A Ga atom (bonded to 4 O; 2.06 Å from the defect) at an O vacancy (charge +2; the missing O was bonded to 1 In and 2 Ga; nearest metals Ga at 2.1 Å, In at 2.3 Å, Ga at 3.1 Å, Ga at 3.5 Å and In at 3.6 Å) in a-In-Ga-O (cation ratio In:Ga = 1:5) was studied in r²SCAN (remark: such values missed their lab check; a learned potential made the glass; the sign means little, as η is near 1), where its ⁷¹Ga quadrupole coupling constant (C_Q) equals -23.4 MHz and its ηQ equals 0.93.

Within r²SCAN, a Ga atom (bonded to 5 O; to 4 O without the defect; 2.54 Å from the defect) at interstitial H (charge -1; as a hydroxyl; nearest metals Ga at 2.5 Å, Ga at 2.5 Å, Ga at 2.6 Å, Ga at 3.0 Å and Ga at 3.1 Å) in a-Ga-Zn-O (cation ratio Ga:Zn = 2:1) (remark: such values missed their lab check; a learned potential made the glass; metals trap two of the electrons; includes a lasting rearrangement of the glass) is found to have a ⁷¹Ga quadrupole coupling constant (C_Q) of -7.5 MHz and a ηQ of 0.68.

Within HSE06 on r2SCAN geometries, a Ga atom (with a share of the trapped electrons; neighbours O at 1.84, 1.91 and 1.94 Å; nearest metal Ga at 2.40 Å; 3.2 Å from the defect) at interstitial H (charge -1; as a hydroxyl; nearest metals Ga at 2.5 Å, Ga at 2.8 Å, Ga at 2.8 Å, Ga at 2.8 Å and Zn at 3.2 Å) in a-Ga-Zn-O (cation ratio Ga:Zn = 5:1) (remark: such values missed their lab check; a learned potential made the glass; metals trap two of the electrons) is found to have a ⁷¹Ga quadrupole coupling constant (C_Q) of -24.3 MHz and a ηQ of 0.24.

A Ga atom (bonded to 4 O; 2.50 Å from the defect) at interstitial H (charge -1; as a hydroxyl; nearest metals Ga at 2.5 Å, Ga at 2.6 Å, In at 2.9 Å, In at 3.1 Å and Ga at 3.3 Å) in a-In-Ga-O (cation ratio In:Ga = 1:2) was studied in r²SCAN (remark: such values missed their lab check; a learned potential made the glass; it may ionize in a larger cell; metals trap two of the electrons, and in HSE06 such forms are almost never as stable as charge +1), where its ⁷¹Ga quadrupole coupling constant (C_Q) equals 19.6 MHz and its ηQ equals 0.45.